First-principles data

Mo(CO)6 adsorbed on a full inhibitor layer of trimethoxy(phenyl)silane (bound by SiPh(OMe)3 → SiC9H13O3* + ½ H2; 1.3 per nm²), less one molecule per cell, on bare Mo(110) surface (surface cell area 1.54 nm²) was studied in r²SCAN+rVV10 (remark: the adsorbed molecule has taken so much charge that it has all but reacted), where its nearest-neighbour distance from the molecule's C to surface Mo equals 2.11 Å, its height of the precursor Mo atom above the topmost heavy atom of the undisturbed layer equals -2.8 Å and its net charge of the adsorbed molecule by Bader charge analysis equals -3.47 e.